{"formula": "ScGaAl2N4", "sg": "Cm", "xc": "PBE", "hole effective mass (harmonic mean over directions) [m₀]": 2.223, "isotropic shear modulus μ (Hill approximation) [GPa]": 80.08, "Hill-averaged Young's modulus [GPa]": 207.3, "νH": 0.295, "longitudinal wave velocity of the polycrystalline aggregate [km/s]": 8.378}
{"formula": "NaSbBr4", "case": "sheet", "xc": "PW91", "remark": "doubtful", "hole effective mass (harmonic mean over directions) [m₀]": 2.064}
{"formula": "InScZnO4", "sg": "R3m", "xc": "LDA", "hole effective mass (harmonic mean over directions) [m₀]": 1.878}
{"formula": "BaSrTi2O6", "sg": "Amm2", "xc": "rev-vdW-DF2", "remark": "doubtful", "hole effective mass (harmonic mean over directions) [m₀]": 1.139}
{"formula": "ordered W0.5Mo0.5Se2", "case": "sheet, biaxial in-plane strain ε = +3%", "xc": "WC", "remark": "doubtful", "hole effective mass (harmonic mean over directions) [m₀]": 0.488}
{"formula": "ZrPtS4", "sg": "P2/m", "xc": "LDA", "hole effective mass (harmonic mean over directions) [m₀]": 0.510}
{"formula": "GeHf5N8", "sg": "Pm", "xc": "SCAN", "remark": "doubtful", "hole effective mass (harmonic mean over directions) [m₀]": 2.011}
{"formula": "Pb7SeTe6", "sg": "C2/m", "xc": "PBE", "remark": "doubtful", "hole effective mass (harmonic mean over directions) [m₀]": 0.091}
{"formula": "TiGe3C4", "sg": "P3m1", "xc": "PBE", "hole effective mass (harmonic mean over directions) [m₀]": 0.545}
{"formula": "Hf2Zr2GeO10", "sg": "R-3m", "xc": "r2SCAN", "hole effective mass (harmonic mean over directions) [m₀]": 1.406}
{"formula": "LiNbO3", "sg": "C2/m", "case": "biaxially strained by +1% in the (001) plane, cell otherwise fixed", "xc": "PBE", "hole effective mass (harmonic mean over directions) [m₀]": 1.566}
{"formula": "InAlO3", "sg": "R32", "case": "+1% (0001) biaxial strain", "xc": "revPBE+D3(BJ)", "remark": "doubtful", "hole effective mass (harmonic mean over directions) [m₀]": 1.875}
{"formula": "cubic SrZrO3", "xc": "r2SCAN", "remark": "doubtful", "hole effective mass (harmonic mean over directions) [m₀]": 1.271}
{"formula": "WO3", "sg": "P1", "case": "-2.25% (001) biaxial strain", "xc": "PBE", "remark": "doubtful", "hole effective mass (harmonic mean over directions) [m₀]": 3.028}
{"formula": "MoSeTe", "case": "sheet", "xc": "PBEsol", "hole effective mass (harmonic mean over directions) [m₀]": 0.690}
{"formula": "TaVO5", "sg": "P21/m", "case": "-1.2% (001) biaxial strain", "xc": "PBE", "hole effective mass (harmonic mean over directions) [m₀]": 2.537, "strain-induced change in total energy [meV/atom]": 2.273, "avg. in-plane stress (+ = tension) [GPa]": -2.400}